DFT results

At the r²SCAN level, Sc4MgAl3 in P4/mmm shows a scandium 3d occupation number per atom of 2.0, a scandium 3d band centre (filled states only, Fermi level at zero) of -1.54 eV, an aluminum 3p occupation number per atom of 2.6 and an aluminum 3p band centre (filled states only, Fermi level at zero) of -2.38 eV.